At the PW91 level, WS3 (P4/ncc) (remark: doubtful: it includes the strain energy of another functional's geometry) shows an energy relative to the P6/mmm structure of -261.5 meV/atom. At the GFN1-xTB (tight binding) level, Ti (I4/mmm) shows an energy relative to the P6/mmm structure of -31.41 meV/atom.